[r2SCAN meta-GGA] B2 FeCo in Pm-3m, dilute Ge solute (remark: it replaces Fe; with a chemical potential of -0.43 eV for the replaced atom): heat of solution from its element = -0.30 eV
[r2SCAN meta-GGA] full-Heusler Co₂FeAl, dilute W impurity (remark: it replaces Fe; with a chemical potential of -0.5 eV for the replaced atom): heat of solution from its element = 0.26 eV
[r2SCAN meta-GGA] rocksalt TaC, dilute Ir impurity (remark: it replaces Ta; with a chemical potential of -1.38 eV for the replaced atom): heat of solution from its element = 3.21 eV
[r2SCAN meta-GGA] WCo₇ in P6̄m2, No. 187, dilute Al impurity (remark: it replaces W; with a chemical potential of 0.0 eV for the replaced atom): heat of solution from its element = -1.45 eV
[r2SCAN meta-GGA] L12 Ni3Pt in Pm-3m, dilute Ta solute (remark: it replaces Ni; with a chemical potential of -0.05 eV for the replaced atom): heat of solution from its element = -1.42 eV
[r2SCAN meta-GGA] Y₅Si₄ in Pnma, No. 62, dilute Au impurity (remark: it replaces Si; with a chemical potential of -1.37 eV for the replaced atom): heat of solution from its element = -1.40 eV
[r2SCAN meta-GGA] rutile-type IrO₂, dilute P impurity (remark: it replaces Ir; with a chemical potential of -0.65 eV for the replaced atom): heat of solution from its element = -2.39 eV
[r2SCAN meta-GGA] Zr6CoGa2 in P-62m, dilute Si solute (remark: it replaces Ga; with a chemical potential of -1.59 eV for the replaced atom): heat of solution from its element = -2.19 eV
[r2SCAN meta-GGA] MgPd₅P in P4/mmm, No. 123, dilute point defect F_P (remark: with a chemical potential of -2.25 eV for the replaced atom): heat of solution from its element = -0.30 eV
[r2SCAN meta-GGA] La₃Ni₁₃B₂ in P6/mmm, No. 191, dilute Ca impurity (remark: it replaces La; with a chemical potential of -1.03 eV for the replaced atom): heat of solution from its element = -0.96 eV
[r2SCAN meta-GGA] hexagonal Ni₂P, dilute Mn impurity (remark: it replaces Ni; with a chemical potential of -0.44 eV for the replaced atom): heat of solution from its element = -0.89 eV
[r2SCAN meta-GGA] Cu₂MnAl Heusler alloy, dilute Se impurity (remark: it replaces Cu; with a chemical potential of -0.13 eV for the replaced atom): heat of solution from its element = 1.20 eV